Ge substituting for Te (6-fold site) in Bi2Te3-type In2Te3 (R-3m) (1 in 21) was studied in r²SCAN+D3(BJ), where its DOS within ~0.4 eV of EF equals 0.407 states/eV per atom. the Br2Cl4Rb2Zr (101) surface (I4/m) (film 11.9 angstroms in thickness) was studied in GAM, where its IP equals 6.59 eV. AgBa2Cu (P2_1/m) was studied in DFT-r2SCAN, where its a-axis lattice constant equals 6.741 Å, its b lattice parameter equals 4.713 Å, its lattice constant c equals 9.308 Å, its mass per unit volume equals 5.339 g/cm^3, its average nearest-neighbor distance equals 3.054 Å and its β angle of the conventional unit cell equals 110.2 degrees. Rh replacing Ir (Rh(Ir)) in Ca2IrLa2 (P2/m) (1 out of 6) was studied in DFT-r2SCAN, where its a-axis lattice constant equals 5.605 Å, its b lattice parameter equals 5.606 Å, its lattice constant c equals 5.890 Å, its mean distance between the dopant and its 6 nearest neighbours equals 2.855 Å and its atomic volume change ΔΩ/Ω0 equals -0.081 %.